Task: estimate the DFT-r2SCAN result for the Te_Cd (q = 0) defect (site 1 of 2) in Cd4HgZnTe6 [R3] (24-atom supercell, referenced to the pure elements).
Answer: formation energy E_f 2.43 eV